Calculated properties

In the lab, SiO2 (C2/c) shows a formation enthalpy of -907.6 kJ/mol (coesite, 298 K, assessed for consistency with phase equilibria). Calculations on coesite (SiO₂) with PBEsol yield an energy of formation of -2.83 eV per atom.